Q: What does r2SCAN+rVV10 give for VW (Pm-3m) (partner: MgO(001))?
A: The interfacial adhesion work with MgO(001) computed using r2SCAN+rVV10 is 2.49 J/m^2.

Task: estimate the r2SCAN+rVV10 result for OsW2V2 (I4/mmm) (partner: MgO(001)).
Answer: interfacial adhesion work with MgO(001) computed using r2SCAN+rVV10 2.74 J/m^2